DFT results

With SevenNet-l3i5 (machine-learned potential), we obtain for strontium iron oxide (SrFe$_2$O$_6$) (No. 162) (remark: not the ground state; without LO-TO splitting) a top zone-centre optical mode of 564 cm-1.
Calculations on L12 Fe$_3$Ga ((001) biaxial strain, ε = +1%) with HSE03 yield a calculated bandgap energy of 0.00 eV.
With M08-HX, we obtain for ordered Cd$_{0.6}$Hg$_{0.4}$Te (No. 160) a calculated bandgap energy of 3.03 eV.
Calculations on K$_3$OCl (No. 127) with M05 yield a calculated bandgap energy of 2.98 eV.